Computed values

Calculations on W on the Al site in α-Al2O3 (spin magnetic moments of 2 and 3 μB in charge states +1 and 0, respectively) with DD-r2SCAN (remark: a lower state was found) yield a mass-weighted displacement ΔQ between the charge states (+1/0) of 0.93 amu^½ Å and a largest displacement of an atom between the charge states (+1/0) of 0.08 Å.
Calculations on C on the As site adjacent to a vacant As site in zinc-blende GaAs (spin-polarized, total moment 0 μB at charge state 0 and 1 μB at charge state -1, not the lowest-energy structure but a metastable one at charge state 0) with DFT (r2SCAN) (remark: one charge is never the lowest (negative U)) yield a mass-weighted displacement ΔQ between the charge states (0/-1) of 5.32 amu^½ Å and a largest displacement of an atom between the charge states (0/-1) of 0.58 Å.
Calculations on N on the O site adjacent to a vacant O site in monoclinic HfO2 (at O sites with 3 Hf neighbors (average 2.08 Å) and 3 Hf neighbors (average 2.08 Å), spin moment 0 μB in the +3 charge state and 1 μB in the +2 charge state, with the +2 charge state in a metastable structure) with hybrid DFT (HSE06) (remark: one charge is never the lowest (negative U)) yield a mass-weighted displacement ΔQ between the charge states (+3/+2) of 3.62 amu^½ Å and a largest displacement of an atom between the charge states (+3/+2) of 0.22 Å.
With hybrid DFT (HSE06), we obtain for B on the Si site adjacent to Ge on the Si site in quartz (SiO2) in P3_221, No. 154 (spin-polarized, total moment 1 μB at charge state -2 and 0 μB at charge state -3, not the lowest-energy structure but a metastable one at charge state -2) (remark: it has rearranged away from the named sites; one charge is never the lowest (negative U); the pair isn't bound at some charges; an unsure charge correction) a mass-weighted displacement ΔQ between the charge states (-2/-3) of 2.74 amu^½ Å and a largest displacement of an atom between the charge states (-2/-3) of 0.28 Å.